Computed values

- NiAu₃In [I4mm], (100) biaxial strain, ε = +2%: PBEsol density of states within about 0.2 eV of the Fermi level 0.523 states/eV per atom, energy relative to the unstrained cell 0.838 meV/atom, mean in-plane stress, positive in tension 0.542 GPa
- gamma-Ti₃O₅ [C2/c]: AM05 density of states within about 0.4 eV of the Fermi level 0.717 states/eV per atom
- LaCr₄Se₈ [R3̄m], ferromagnetic (101̄0) planes stacked antiferromagnetically: r2SCAN net magnetic moment 0.0 μB/atom
- Cd3Mg2Te5 [R3m], +2.4% biaxial strain in the (0001) plane: LAK mean electron effective mass 0.14 m_e